First-principles data

PET-OMat-S (machine-learned potential) run on iron gallium silicide Fe₅Ga₄Si (space group P4/mmm, No. 123) finished: shear modulus (VRH average) = 68.76 GPa, polycrystalline Young's modulus (Hill) = 182.3 GPa, C11 = 242.2 GPa, C12 = 151.1 GPa, C13 = 147.8 GPa, C33 = 202.6 GPa